* 2H-Se₂W [P6₃/mmc, no. 194], Cd_W: r2SCAN+rVV10 Bader charge on Cd for defect charge state q = +1 0.76 e, Bader charge on Cd for defect charge state q = 0 0.77 e, Bader charge on Cd for defect charge state q = -1 0.79 e
* β-N₄Si₃, Cd_Si: r2SCAN Bader charge on Cd for defect charge state q = -2 1.11 e